First-principles data

the gas-phase reaction Ru(acac)2(cod) + H2 → RuH(acac)(cod) + Hacac, acac: acetylacetonato, cod: 1,5-cyclooctadiene; transition-state theory on r²SCAN-D4//ωB97M-V (remark: not checked against measurements; oxidative addition wasn't searched); decadic logarithm of the rate per molecule (s⁻¹) at T = 200 °C with 100 Pa of the co-reactant: -5.8; decadic logarithm of the rate per molecule (s⁻¹) at T = 300 °C with 100 Pa of the co-reactant: -4.1; decadic logarithm of the rate per molecule (s⁻¹) at T = 400 °C with 100 Pa of the co-reactant: -2.9
GaInO4Zn (R3m), Sb-on-Ga substitution, orientationally averaged, ordered configuration, +2 charge state, without scattering by free carriers; HSE06 (partly with r²SCAN force constants) + T-matrix and Boltzmann transport (remark: the same calculation in r2SCAN missed its lab check on dopants that give free carriers; the defect's scattering is probably a little low; the real, disordered material conducts heat much less well); κph (T = 300 K, n_def = 1 × 10¹⁷ cm⁻³): 25.4 W/m·K; 300 K lattice thermal conductivity at a defect density of 1E18 cm-3: 25.4 W/m·K; phonon contribution to the thermal conductivity at room temperature with 1 × 10¹⁹ defects per cm³: 25.0 W/m·K; phononic thermal conductivity at room temperature with 1 × 10²⁰ defects per cubic centimeter: 22.5 W/m·K; phonon heat conductivity for 1 × 10²¹ defects per cubic centimeter at room temperature: 14.6 W/m·K
bare molybdenum(110), reaction C4H4N* + H2 → pyrrole + H* at a full inhibitor layer of pyrrole (bound by pyrrole → C4H4N* + ½ H2; 4.6 per nm²), supercell area 1.54 nm², p_gas = 10 Pa; transition-state theory on optB88-vdW//r²SCAN+rVV10 (remark: r2SCAN+rVV10 missed its lab check on layers' densities and losses; a higher saddle may lie on the way); Arrhenius activation energy at 250 °C, relative to the adsorbed state: 0.75 eV; log k (base 10, k in s⁻¹) for the surface reaction from the adsorbed state at 250 °C: 3.7; log10 of the reverse rate constant in s⁻¹ at 250 °C: 3.2; log10 γ (γ = reaction probability per collision) at 250 °C: -9.0
elementary step *AlF + *H → *Al + *HF over Rh(211); r²SCAN+rVV10//rev-vdW-DF2 (remark: this method puts whole depositions too far uphill; the slab's lower magnetic state isn't used); energy of reaction with all species adsorbed separately: 2.04 eV
gas-phase reaction Ir(acac)(CO)2 → Ir(acac)(CO) + CO, acac: acetylacetonato; r²SCAN-D4//PBE0-D3(BJ) (remark: not checked against measurements); BDE at 298 K: 311.5 kJ mol⁻¹
aqueous cleavage of the Si-N bond of Si(OH)3-NHSiH3 (a cluster model of silicon nitride) by H2O2 (keeping its O-O bond), 3 additional explicit water molecules, 1 M etchant, associative pathway, not the lowest path found; PBE0-D3(BJ)/SMD//B3LYP-D4 (remark: this method missed its lab check; ωB97M-V's Si-N barriers are far below those from measured etch rates); maximum Gibbs energy rise from the reactants or any minimum to a later transition state at 25 °C: 93.2 kJ mol⁻¹
amorphous In-Ga-Zn oxide (In:Ga:Zn = 2:1:1), O atom (bonded to 2 In and 1 Ga; 3.79 Å from the defect) at an O vacancy holding one H (charge -1; as H on metal; the missing O was bonded to 1 Ga and 2 Zn; nearest metals Zn at 1.6 Å, Ga at 1.6 Å, Zn at 2.2 Å, Zn at 2.6 Å and In at 3.3 Å); LAK on r²SCAN geometries (remark: such values missed their lab check; a learned potential made the glass; the structure isn't a minimum in HSE06; it may ionize in a larger cell; metals trap two of the electrons, and in HSE06 such forms are almost never as stable as charge +1); nuclear quadrupole coupling constant C_Q of ¹⁷O: 4.55 MHz
Ru(tmm)(CO)3 adsorbed on Ru/Si-terminated CsCl-type RuSi(110) precovered with 2.4 tmm per nm², 1.7 nm² cell, tmm: trimethylenemethane; RPBE//rev-vdW-DF2 (remark: the same calculation in rev-vdW-DF2 missed its lab check on clean surfaces); binding energy to the surface (negative if bound): 0.30 eV; change in E_ads with respect to the pristine surface (positive = less strongly bound): -0.15 eV
tetragonal (P42/nmc) ZrO2 co-doped with La on 6.25% and Ti on 3.12% of the cation sites, with compensating vacancies on 1.56% of the O sites, 0 GPa, Zr29La2TiO63 quasirandom supercell, single configuration; r²SCAN+rVV10 (remark: not checked against measurements); calculated bandgap (counting any defect levels): 4.04 eV
formation of [SiO(H2SiO4)(H3SiO4)(OH)]²⁻ from [SiO(H2SiO4)(OH)2]²⁻ and H4SiO4 in aqueous solution with release of H2O, ligand, in any protonation state: silicate; PBE0-D3(BJ)/SMD//B3LYP-D4 with 12 explicit outer waters (remark: not checked against measurements, and ωB97M-V/SMD's mean absolute error on binding constants is 1.8 log units); base-10 logarithm of the equilibrium constant at 25 °C: 5.2
electron-induced loss of a singly charged chlorine cation from gas-phase TaCl5(NH3) leaving neutral TaCl4(NH3) and 2 free electrons; ωB97M-V//ωB97X-D3(BJ) (remark: not checked against measurements); Eth (thermochemical, 0 K): 16.62 eV
gas-phase dissociation Ta(tBu)Cl4 → Ta(tBu)Cl3 + Cl; r²SCAN-D4//ωB97X-D3(BJ) (remark: not checked against measurements); D_0: 3.85 eV
low quartz (O2Si), Fe interstitial defect, charge +1, spin 3/2, about C2 symmetry, nucleus: Fe with 4 O at 2.11 Å, part of the defect and with the most spin; PBEsol on HSE06 geometries (remark: transition-metal guests' couplings missed their lab check; the orbital term is left out, and may be large); ⁵⁷Fe Fermi contact coupling: -29.3 MHz; b(⁵⁷Fe) in A∥ = a + 2b: -1.68 MHz
hydrogen-terminated Si(001)-2×1 surface, reaction SiH2(g) + H* → SiH3* (insertion in a surface bond) at a surface Ge atom next to Ge, surface supercell of 2.36 nm²; r²SCAN+rVV10 (remark: a structure isn't fully relaxed); ΔZPE of reaction (separated reactants → product): 0.16 eV
3C-CSi (F-43m), C antisite on the Si site neighboring an O-on-C substitution, lowest-energy configuration for each charge state; DD-r²SCAN (remark: not checked against measurements); (2+/+) charge transition level above the VBM: 1.36 eV; pressure coefficient of ε(+2/+1) − EV: 4 meV/GPa; shift per unit pressure of the (+2/+1) trap depth measured from the conduction band edge, EC − ET: -6 meV/GPa
initially clean RuAl(110) after adsorption of 4.0 O atoms per nm², removal of one surface atom as Ru(g), cell area 1.00 nm²; r²SCAN+rVV10 (remark: not checked against measurements; an upper bound; r2SCAN+rVV10's magnetism here may be an artefact; this coverage is unstable against its neighbours, or a lower structure was missed); minimum removal energy over the sites sampled, any ligands coming from the surface: 6.97 eV